{"formula": "B2 AuZn", "sg": "No. 221", "case": "(110) facet, d_slab = 11.2 Å", "xc": "WC", "electronic density of states near the Fermi level (within about 0.2 eV) [states/eV per atom]": 0.250}
{"formula": "ZrC", "case": "(001) film, about 12 Å thick, with Nb for the outermost Zr", "xc": "DFT-PBEsol", "electronic density of states near the Fermi level (within about 0.2 eV) [states/eV per atom]": 0.182}
{"formula": "PdAu", "sg": "No. 166", "case": "(10-10) facet, d_slab = 5.7 Å", "xc": "DFT-PBEsol", "electronic density of states near the Fermi level (within about 0.2 eV) [states/eV per atom]": 0.988}
{"formula": "CoNi", "sg": "No. 166", "case": "(10-10) facet, d_slab = 4.9 Å", "xc": "DFT-PBEsol", "electronic density of states near the Fermi level (within about 0.2 eV) [states/eV per atom]": 1.400, "spin polarization P close to the Fermi level [%]": -77.26, "maximum site-projected spin moment [μB]": 1.862}
{"formula": "LiC6", "sg": "No. 191", "case": "(10-10) facet, d_slab = 11.2 Å", "xc": "DFT-PBEsol", "electronic density of states near the Fermi level (within about 0.2 eV) [states/eV per atom]": 0.281}
{"formula": "S (sulfur)", "sg": "No. 221", "case": "(11-20) facet, d_slab = 5.3 Å", "xc": "PBEsol+D3(BJ)", "remark": "doubtful", "electronic density of states near the Fermi level (within about 0.2 eV) [states/eV per atom]": 0.400}
{"formula": "AlB2", "sg": "P6/mmm", "case": "(11-20) surface, 12.0 Å film", "xc": "RPBE", "electronic density of states near the Fermi level (within about 0.2 eV) [states/eV per atom]": 0.163}
{"formula": "TaSi2 (tantalum disilicide)", "sg": "No. 139", "case": "(110) facet, d_slab = 9.3 Å", "xc": "DFT-PBE", "electronic density of states near the Fermi level (within about 0.2 eV) [states/eV per atom]": 0.593}
{"formula": "TiCoCuAl", "sg": "No. 99", "case": "(110) facet, d_slab = 5.9 Å", "xc": "DFT-PBE", "electronic density of states near the Fermi level (within about 0.2 eV) [states/eV per atom]": 0.622}
{"formula": "HfTiGe2Si2", "sg": "No. 22", "case": "(110) facet, d_slab = 4.3 Å", "xc": "DFT-PBEsol", "electronic density of states near the Fermi level (within about 0.2 eV) [states/eV per atom]": 0.644}
{"formula": "GdPt3", "sg": "No. 221", "case": "(111) facet, d_slab = 9.4 Å", "xc": "DFT-PBE", "electronic density of states near the Fermi level (within about 0.2 eV) [states/eV per atom]": 0.909, "spin polarization P close to the Fermi level [%]": -0.59, "maximum site-projected spin moment [μB]": 6.948}
{"formula": "HfTiMo2Si4", "sg": "No. 12", "case": "(100) facet, d_slab = 12.5 Å", "xc": "DFT-PBEsol", "electronic density of states near the Fermi level (within about 0.2 eV) [states/eV per atom]": 0.429}
{"formula": "PdNb2S6", "sg": "No. 12", "case": "atomically thin sheet, 2L", "xc": "DFT (LDA)", "electronic density of states near the Fermi level (within about 0.2 eV) [states/eV per atom]": 0.155}
{"formula": "BeNi", "case": "slab cut parallel to the (110) plane, approximately 11 Å thick, with Zn on the outermost Be sites", "xc": "DFT-PBEsol", "electronic density of states near the Fermi level (within about 0.2 eV) [states/eV per atom]": 0.308}
{"formula": "hexagonal close-packed nickel", "case": "(10-10) facet, d_slab = 6.5 Å", "xc": "DFT-PBE", "electronic density of states near the Fermi level (within about 0.2 eV) [states/eV per atom]": 2.013, "spin polarization P close to the Fermi level [%]": -83.89, "maximum site-projected spin moment [μB]": 0.719}
{"formula": "MnFeTe2", "sg": "No. 164", "case": "(10-10) facet, d_slab = 14.1 Å", "xc": "DFT-PBEsol", "remark": "doubtful", "electronic density of states near the Fermi level (within about 0.2 eV) [states/eV per atom]": 0.735, "spin polarization P close to the Fermi level [%]": -9.54}